Computed values

Compound	System	Method	Bond length from Zn to the ligand's phenolic O [Å]
[Zn(C6H4O2)2]²⁻ dianion in the aqueous phase	distorted tetrahedral, singlet, ligand bound by 4 phenolic O; ligand, in any protonation state: catecholate	B3LYP-D4/C-PCM with no outer waters	1.988